{"compound": "amorphous SiO2 surface at a coverage of 4.1 OH per nm²", "system": "C atom (in a molecule with no bond to the surface; bonded to 3 H and C; 2.9 Å above the adsorbate-free surface's top heavy atom) of intact adsorbed (3-aminopropyl)triethoxysilane, areal coverage of 0.69 per square nanometer", "method": "HSE06 ΔSCF on r²SCAN+rVV10 geometries", "remark": "not checked against measurements; one small patch, and a learned potential made the glass; the surface is metastable, as it has a lower form", "core-level C 1s binding-energy shift (relative to C bonded to 3 H and C in gaseous APTES) [eV]": 0.87}
{"compound": "amorphous Al2O3 surface at a coverage of 7.2 OH per nm²", "system": "C atom (bonded to H, 2 C and Co; one of 5 alike) of intact adsorbed CoCp(CO)2, areal coverage of 0.90 per square nanometer", "method": "HSE06 ΔSCF on r²SCAN+rVV10 geometries", "remark": "not checked against measurements; one small patch, and a learned potential made the glass; the surface is metastable, as it has a lower form", "core-level C 1s binding-energy shift (relative to C bonded to H, 2 C and Co in gaseous CoCp(CO)2) [eV]": -0.10}
{"compound": "fluorinated m-HfO2(001) with 7.6 bridging F/nm²", "system": "C atom (bonded to 2 H, C and Zn) of intact adsorbed ZnEt2, areal coverage of 0.95 per square nanometer", "method": "HSE06 ΔSCF on r²SCAN+rVV10 geometries", "remark": "not checked against measurements; one of several forms of this termination; the surface is metastable, as it has a lower form", "carbon 1s core-level binding energy shift relative to C with 2 H, C and Zn neighbours in gaseous diethylzinc [eV]": -0.40}
{"compound": "bare (0001)-oriented ruthenium surface", "system": "C atom (bonded to H and 2 C, and to 2 Ru of the surface) of intact adsorbed ZrCp(NMe2)3, areal coverage of 0.99 per square nanometer", "method": "RPBE ΔSCF on r²SCAN+rVV10 geometries", "remark": "not checked against measurements; partly dissociated, with a bond stretched by over 18%", "core-level C 1s binding-energy shift (relative to C bonded to H, 2 C and Zr in gaseous ZrCp(NMe2)3, after adding the adsorbate-free surface's work function) [eV]": -0.48}
{"compound": "clean β-Ga2O3(010) surface", "system": "C atom (bonded to H, 2 C and Hf) of intact adsorbed HfCp(NMe2)3, areal coverage of 0.73 per square nanometer", "method": "PBEsol ΔSCF on r²SCAN+rVV10 geometries", "remark": "not checked against measurements; the surface is metastable, as it has a lower form; partly dissociated, with a bond stretched by over 18%; a bond of the surface opens", "C 1s core-level shift with respect to C bound to H, 2 C and Hf in gas-phase CpHf(NMe2)3 [eV]": -0.52}
{"compound": "TiN(100) (clean surface)", "system": "C atom (in C3H7O; bonded to H, O and 2 C) of the adsorbed product of the step Ti(OiPr)4 → Ti(OiPr)3* + OiPr*, areal coverage of 0.86 per square nanometer", "method": "r²SCAN ΔSCF on r²SCAN+rVV10 geometries", "remark": "not checked against measurements; not fully relaxed in its magnetic state; the product may have lower forms; the hole is probably overscreened in this small cell", "core-level C 1s binding-energy shift (relative to C bonded to H, O and 2 C in gaseous Ti(OiPr)4, after adding the adsorbate-free surface's work function) [eV]": -1.53, "final-state (screening) part of the C 1s shift (relative to C bonded to H, O and 2 C in gaseous Ti(OiPr)4, after adding the adsorbate-free surface's work function) [eV]": -1.79}
{"compound": "diamond (carbon)", "system": "Be substitutional neighboring a B substitutional, charge -1, atom: C with 3 C at 1.50 to 1.54 Å and 1 Be at 1.60 Å, 1.6 Å from the defect", "method": "r²SCAN ΔSCF", "remark": "such values missed their lab check; one k-point can split like atoms by about 0.3 eV", "C 1s core-level shift relative to the perfect crystal [eV]": -2.95, "C 1s BE shift due to initial-state effects, relative to the perfect lattice [eV]": -2.93, "ΔEB(C 1s) due to final-state effects (vs. the pristine host) [eV]": -0.02}
{"compound": "bare (100)-oriented germanium surface with asymmetric dimers in a primitive (2×2) pattern", "system": "C atom (bonded to H and 2 C, and to Ge of the surface; one of 2 alike) of intact adsorbed Ru(EtCp)2, areal coverage of 0.78 per square nanometer", "method": "PBEsol ΔSCF on r²SCAN+rVV10 geometries", "remark": "not checked against measurements; partly dissociated, with a bond stretched by over 18%", "core-level C 1s binding-energy shift (relative to C bonded to H, 2 C and Ru in gaseous Ru(EtCp)2, the lower in binding energy of 2 such) [eV]": -0.75}
{"compound": "AlN(10-10) (clean surface)", "system": "C atom (in C6H18N3Ti; bonded to 3 H and N; C-N 1.46 Å) of the adsorbed product of the step Ti(NMe2)4 → Ti(NMe2)3* + NMe2*, areal coverage of 1.08 per square nanometer", "method": "r²SCAN ΔSCF on r²SCAN+rVV10 geometries", "remark": "not checked against measurements; the product may have lower forms", "C 1s core-level shift referenced to C with 3 H neighbours and one N neighbour in Ti(NMe2)4 vapour, averaged over 8 such atoms [eV]": -0.56, "initial-state part of the C 1s shift (relative to C bonded to 3 H and N in gaseous Ti(NMe2)4, a mean over 8 such atoms) [eV]": 0.61, "final-state (screening) part of the C 1s shift (relative to C bonded to 3 H and N in gaseous Ti(NMe2)4, a mean over 8 such atoms) [eV]": -1.17}
{"compound": "bare MgO(100)", "system": "C atom (bonded to 3 H and C; one of 3 alike) of intact adsorbed GaEt3, coverage 0.71 per nm²", "method": "HSE06 ΔSCF on r²SCAN+rVV10 geometries", "remark": "not checked against measurements", "C 1s binding energy shift relative to C bonded to 3 H and C in gas-phase GaEt3 [eV]": -1.24}
{"compound": "bare Pnma-NiSi(010) (shortest cell edge along b)", "system": "C atom (bonded to 3 H and C; one of 2 alike) of intact adsorbed AlMe2(OiPr), areal coverage of 0.44 per square nanometer", "method": "PBEsol ΔSCF on r²SCAN+rVV10 geometries", "remark": "not checked against measurements; the thin slab distorts; the surface is metastable, as it has a lower form; at best metastable, as a reacted form is lower", "core-level C 1s binding-energy shift (relative to C bonded to 3 H and C in gaseous AlMe2(OiPr), after adding the adsorbate-free surface's work function) [eV]": -0.58}
{"compound": "bare Pt(111)", "system": "C atom (bonded to H, 2 C and Hf; one of 5 alike) of intact adsorbed HfCp(NMe2)3, coverage 0.94 per nm²", "method": "RPBE ΔSCF on r²SCAN+rVV10 geometries", "remark": "not checked against measurements; the hole is probably overscreened in this small cell; a charge-transfer final state, so the main line may lie higher", "core-level C 1s binding-energy shift (relative to C bonded to H, 2 C and Hf in gaseous HfCp(NMe2)3, after adding the adsorbate-free surface's work function) [eV]": 0.78}